Crystal	Symmetry	Method	Remark	ΔE_f [eV/atom]
Cu3Hg5	P4/mmm, no. 123	GAM	doubtful: it relaxed to a cell whose proportions differ from the given one's by over 8%	0.3
Al5As3P4Sb2	R3m, no. 160	r²SCAN	-	-0.3
Cd4Hg3S6Se	R3m, no. 160	GGA-PBEsol	-	-0.4
S6SnTaV	P-31c, no. 163	TM	doubtful: it includes the strain energy of another functional's geometry	-0.8
Mo2Se2Te4Zr	P3m1, no. 156	rVV10	-	-0.5
BK3Sb2	C2/c, no. 15	r²SCAN	-	-0.3
LuZn2	P6/mmm, no. 191	WC	doubtful: it includes the strain energy of another functional's geometry	-0.3
Hg5Mg2Se7	R-3m, no. 166	GGA-PBEsol	-	-0.4
ordered KCuS0.5Te0.5	Amm2, no. 38	GGA-PBEsol	-	-0.6
ordered CdSn0.5Si0.5As2	Ama2, no. 40	r²SCAN	-	-0.2
Sc4Ir2Zn	R-3m	HSE	doubtful: it includes the strain energy of another functional's geometry	-0.9
Ge4Ir3Ni	Pm, no. 6	BEEF-vdW	doubtful: it includes the strain energy of another functional's geometry	-0.3
C21H12OS2	P2/c, no. 13	r2SCAN+rVV10	-	0.0
Au2CdS2Se2Si	C2, no. 5	HSE	-	-0.4
ordered InAs0.75Sb0.25	P-4m2, no. 115	PET-OMAD-S (machine-learned potential)	-	-0.2
O7Sn2Ta2	C2/m, no. 12	SevenNet-0 (machine-learned potential)	-	-2.3
Cu6O8Sn	Fm-3m, no. 225	GGA-PBEsol	-	-0.8
KN2Ta	Fd-3m, no. 227	PET-OMAD-S (machine-learned potential)	-	-0.9
Bi2OPb4	I4/mmm, no. 139	r²SCAN	-	-0.3
C3Y4	I-43d, no. 220	GGA-PBEsol	-	-0.3
Al4Co2Fe	I4mm, no. 107	r2SCAN+rVV10	doubtful: it includes the strain energy of another functional's geometry	-0.2
MgLaCo2Sb2	P-3m1	HSE	doubtful: it includes the strain energy of another functional's geometry	-0.4
Ni5PdAl2	I4/mmm	r²SCAN	-	-0.4
GeO4Pb2	I4/mmm, no. 139	r²SCAN	-	-1.4
Ir7Sn	Fm-3m, no. 225	GGA-PBEsol	-	0.0
C14H18Ag2Cl4N2	C2/m, no. 12	r²SCAN	doubtful: it includes the strain energy of another functional's geometry	-0.2
AgAuW16	C2/m, no. 12	SOGGA	doubtful: it includes the strain energy of another functional's geometry	0.3
C4H9PO4Se	Pc, no. 7	r2SCAN+D3(BJ)	-	-0.5
MoSSe3V	P3m1, no. 156	RPA@PBEsol	doubtful: it includes the strain energy of another functional's geometry	-0.7
C2H8ClNOSi	P-1	r2SCAN+D3(BJ)	-	-0.4
F6Tl2W	P-3m1, no. 164	LDA	-	-2.4
TiVMn4	P-3m1	r²SCAN	doubtful: it includes the strain energy of another functional's geometry	0.1